[r²SCAN+SOC] SnPt3Se8 (space group P-3m1): density of states N(E) averaged over approximately E_F ± 0.4 eV = 0.136 states/eV per atom
[DFT (r2SCAN)] Co2AuAgSn4 (space group P2/m), neutral Ag vacancy, 32-atom cell: density of states N(E) averaged over approximately E_F ± 0.4 eV = 0.627 states/eV per atom
[r²SCAN+rVV10] Hf5NbN6 (space group R32), neutral Hf on the Nb site, 48-atom cell: density of states N(E) averaged over approximately E_F ± 0.4 eV = 0.262 states/eV per atom
[r²SCAN+SOC] Pd9CuBi2 (space group P4/mmm), Sb at the Bi position, 1 in 4: density of states N(E) averaged over approximately E_F ± 0.4 eV = 0.634 states/eV per atom
[DFT (r2SCAN)] CuPtF6 (space group R-3), vanadium at the Pt position, 1 in 4: density of states N(E) averaged over approximately E_F ± 0.4 eV = 0.328 states/eV per atom, spin polarization ratio near the Fermi energy = -88.22 %, total magnetization of the cell = 3 Bohr magnetons, largest single-site spin moment (m_max) = 0.713 Bohr magnetons
[hybrid DFT (HSE06)] Nb2NiSi2 (space group Immm): density of states N(E) averaged over approximately E_F ± 0.4 eV = 0.230 states/eV per atom, Hill shear modulus = 139.0 GPa, Hill-averaged Young's modulus = 344.4 GPa, Poisson's ratio (Voigt–Reuss–Hill average) = 0.239
[hybrid DFT (HSE06)] PtTe (space group R-3m), Cr at the Pt position, 1 in 14: density of states N(E) averaged over approximately E_F ± 0.4 eV = 0.393 states/eV per atom, spin polarization ratio near the Fermi energy = -2.05 %, total magnetization of the cell = 3.121 Bohr magnetons, largest single-site spin moment (m_max) = 3.436 Bohr magnetons
[hybrid DFT (HSE06)] Pd2Au2Cu (space group C2/m): density of states N(E) averaged over approximately E_F ± 0.4 eV = 0.246 states/eV per atom
[DFT-PBEsol] AuAg14Bi (space group Amm2), neutral Ag-site vacancy (site 5 of 7), 32-atom cell: density of states N(E) averaged over approximately E_F ± 0.4 eV = 0.309 states/eV per atom
[r²SCAN+SOC] Ta4Nb2Si2C7P (space group P3m1), far pair: density of states N(E) averaged over approximately E_F ± 0.4 eV = 0.404 states/eV per atom
[DFT (r2SCAN)] Sr4Pd6Cu2SnSb7 (space group Cm), middle pair: density of states N(E) averaged over approximately E_F ± 0.4 eV = 0.395 states/eV per atom
[DFT (r2SCAN)] Rb2Sc2Bi2Se (space group I4/mmm), neutral Se-site vacancy, 35-atom cell: density of states N(E) averaged over approximately E_F ± 0.4 eV = 0.303 states/eV per atom
[DFT (r2SCAN)] Ti3Zn3N (space group Fd-3m), B at the N position, 1 in 4: density of states N(E) averaged over approximately E_F ± 0.4 eV = 0.686 states/eV per atom
[hybrid DFT (HSE06)] ScCu5 (space group F-43m), Mg at the Sc position, 12.5% Mg: density of states N(E) averaged over approximately E_F ± 0.4 eV = 0.416 states/eV per atom
[r²SCAN+rVV10] MgPd4Sn2 (space group R-3m), Pt substituting for Pd (5-fold site), 1 in 16: density of states N(E) averaged over approximately E_F ± 0.4 eV = 0.439 states/eV per atom
[DFT (r2SCAN)] Pd4Ag5Sn3 (space group P3m1), Li at the Ag position (site 2 of 5), 1 in 20: density of states N(E) averaged over approximately E_F ± 0.4 eV = 0.349 states/eV per atom
[HSE12s] ScHfCo4 (space group F-43m), neutral Hf-site vacancy, 24-atom cell: density of states N(E) averaged over approximately E_F ± 0.4 eV = 0.405 states/eV per atom, spin polarization ratio near the Fermi energy = 5.17 %, total magnetization of the cell = 23.46 Bohr magnetons, largest single-site spin moment (m_max) = 2.229 Bohr magnetons
[DFT-PBEsol] Y5ScSb6 (space group C2/m), Sn at the Sb position (site 2 of 2), 1 in 18: density of states N(E) averaged over approximately E_F ± 0.4 eV = 0.223 states/eV per atom
[DFT (r2SCAN)] NaCl-type InP, Ti at the In position, 1 in 16: density of states N(E) averaged over approximately E_F ± 0.4 eV = 0.398 states/eV per atom
[r²SCAN+SOC] Ag3Ga2Al6 (space group R-3m) (remark: doubtful): density of states N(E) averaged over approximately E_F ± 0.4 eV = 0.310 states/eV per atom
[DFT (r2SCAN)] Mg2Pd3As2 (space group C2/m), neutral As on the Mg site, 28-atom cell: density of states N(E) averaged over approximately E_F ± 0.4 eV = 0.367 states/eV per atom
[vdW-DF-C09] CuAsSe (space group Pnma), neutral Se-site vacancy, 24-atom cell: density of states N(E) averaged over approximately E_F ± 0.4 eV = 0.171 states/eV per atom
[DFT-PBEsol] SrCa3Mg4 (space group P4/mmm), Zr at the Ca position (site 1 of 3), 16.7% Zr: density of states N(E) averaged over approximately E_F ± 0.4 eV = 0.890 states/eV per atom
[AM05] Hf5Co2Au (space group I4/mcm), Ga at the Au position, 1 in 4: density of states N(E) averaged over approximately E_F ± 0.4 eV = 1.033 states/eV per atom
[WC] Ba2CaAu3Sn4 (space group P-4m2), neutral O interstitial, 30-atom cell: density of states N(E) averaged over approximately E_F ± 0.4 eV = 0.457 states/eV per atom
[optB88-vdW] LaScPd2 (space group P4/mmm), neutral Pd on the Sc site, 32-atom cell: density of states N(E) averaged over approximately E_F ± 0.4 eV = 0.814 states/eV per atom
[TM] Ca2Pd4AgSb3 (space group P-4m2): density of states N(E) averaged over approximately E_F ± 0.4 eV = 0.451 states/eV per atom
[DFT (r2SCAN)] CoMoP2 (space group P63/mmc): density of states N(E) averaged over approximately E_F ± 0.4 eV = 0.386 states/eV per atom
[optPBE-vdW] IrNi7GeSi7 (space group Pm): density of states N(E) averaged over approximately E_F ± 0.4 eV = 0.303 states/eV per atom
[DFT (r2SCAN)] Th5Pb3 (space group P63/mcm), Zr at the Th position (8-fold site), 1 in 20: density of states N(E) averaged over approximately E_F ± 0.4 eV = 0.786 states/eV per atom
[DFT (r2SCAN)] In6Al2N5P3 (space group P1): density of states N(E) averaged over approximately E_F ± 0.4 eV = 0.028 states/eV per atom
[DFT-PBEsol] Sc8Sn3Bi (space group I4mm): density of states N(E) averaged over approximately E_F ± 0.4 eV = 0.909 states/eV per atom, enthalpy of mixing ΔH_mix from the P4/nmm end members Sc2Sn and Sc2Bi = -7.084 meV per atom